4H-SiC, interstitial platinum atom, 4H polytype, charge -1, spin 1/2, about C1 symmetry, nucleus: C with 3 Si at 1.79 to 1.91 Å and 1 Pt at 2.02 Å, 2.39 Å from the atom with the most spin | PBEsol on HSE06 geometries | isotropic ¹³C hyperfine coupling constant 20.9 MHz | dipolar ¹³C hyperfine coupling constant T (A∥ = a_iso + 2T) 8.01 MHz | net unpaired spin inside the atomic Voronoi polyhedron 0.083 electrons